DFT results

1. amorphous Al2O3 layer between (110)-oriented tungsten electrodes with an additional 6.2 oxygen atoms per square nanometre, Al atom (bonded to 5 O at 1.81 to 1.95 Å; bonded to the added O; 3.0 Å into the amorphous Al2O3 from the electrode's outer plane) at interstitial O (1.3 Å outside the electrode's outer plane) in a stack: PBEsol ΔSCF on r2SCAN geometries (remark: atoms' shifts narrowly missed their lab check; one small model of the interface; the stack has a lower, rebuilt form; the oxide's binding energies are probably too high) Al 2p BE (vs. EF, calibrated to one measured line) 75.42 eV
2. amorphous HfO2 sandwiched between Ti3AlC(001) electrodes, added Al atom (bonded to 4 O at 1.74 to 1.81 Å; 2.9 Å into the amorphous HfO2 from the electrode's outer plane) at Al on Hf's site (2.9 Å into the amorphous HfO2 from the electrode's outer plane) in a stack: PBEsol ΔSCF on r2SCAN geometries (remark: atoms' shifts narrowly missed their lab check; one small model of the interface; includes a wider rearrangement of the stack; the stack's own moments are left out) Al 2p BE (vs. EF, calibrated to one measured line) 75.52 eV
3. monoclinic ZrO2(010) between TiN(001) electrodes, added Al atom (bonded to 5 O at 1.82 to 2.10 Å and 1 N at 2.32 Å; 2.4 Å into the monoclinic ZrO2(010) from the electrode's outer plane) at Al on Zr's site (2.4 Å into the monoclinic ZrO2(010) from the electrode's outer plane) in a stack: PBEsol ΔSCF on r2SCAN geometries (remark: atoms' shifts narrowly missed their lab check; one small model of the interface; the stack has a lower, rebuilt form; includes a wider rearrangement of the stack; the stack's own moments are left out; the oxide's binding energies are probably too high) Al 2p BE (vs. EF, calibrated to one measured line) 74.85 eV